According to DFT-LDA, CuInSSe [I2₁2₁2₁, orthorhombic] (remark: without LO-TO splitting) has a highest zone-center phonon frequency of 311 cm-1. At the GGA-PBEsol level, Mg₂ZrGeN₄ [Pmn2₁, orthorhombic] (remark: without LO-TO splitting) shows a highest zone-center phonon frequency of 742 cm-1. At the r²SCAN level, ordered Mg₀.₂₅Hg₀.₇₅O [P4̄3m, cubic] (remark: without LO-TO splitting) shows a highest zone-center phonon frequency of 499 cm-1. According to r²SCAN, CaPtCuSi₂ [I4̄m2, tetragonal] (remark: without LO-TO splitting) has a highest zone-center phonon frequency of 401 cm-1. According to PET-MAD-S 1.6 (machine-learned potential), Nb₄RuAlN₂ [P6̄m2, hexagonal] (remark: without LO-TO splitting) has a highest zone-center phonon frequency of 497 cm-1. At the HSE level, Ti₂As [I4/mmm, tetragonal] (remark: without LO-TO splitting) shows a highest zone-center phonon frequency of 401 cm-1. According to HSE06+D3(BJ), 1T-TiTe2 [P-3m1] (on the lattice of TaTe2) (remark: without LO-TO splitting) has a highest zone-center phonon frequency of 307 cm-1. According to WC, ordered Mg₀.₅Zn₀.₅Se [P3m1, trigonal] (remark: without LO-TO splitting) has a highest zone-center phonon frequency of 297 cm-1. According to r²SCAN, La₆MoO₁₂ [R3̄, rhombohedral] (biaxially strained by -0.75% in the (101̄0) plane) (remark: without LO-TO splitting) has a highest zone-center phonon frequency of 729 cm-1. According to r²SCAN, LaRh2B2P [I4/mmm] (remark: without LO-TO splitting) has a highest zone-center phonon frequency of 545 cm-1. According to r²SCAN, Co2ZnSn [Fm-3m] (+2.4% biaxial strain in the (110) plane, other dimensions held) (remark: without LO-TO splitting) has a highest zone-center phonon frequency of 217 cm-1. At the PET-OMAD-S (machine-learned potential) level, SnSi₅C₆ [Pmm2, orthorhombic] (remark: without LO-TO splitting) shows a highest zone-center phonon frequency of 872 cm-1. At the GGA-PBEsol level, VMo₂CrO₆ [R3, rhombohedral] (at p = 8 GPa) (remark: without LO-TO splitting) shows a highest zone-center phonon frequency of 726 cm-1. At the DFT-LDA level, CdZrN₂ [R3̄m, rhombohedral] (remark: without LO-TO splitting) shows a highest zone-center phonon frequency of 598 cm-1. According to PET-MAD-S 1.6 (machine-learned potential), Cs₂MgGeCl₆ [Fm3̄m, cubic] (remark: without LO-TO splitting) has a highest zone-center phonon frequency of 276 cm-1. According to PET-OMat-S (machine-learned potential), PbSiS₂Se₂ [C2, monoclinic] (remark: without LO-TO splitting) has a highest zone-center phonon frequency of 512 cm-1.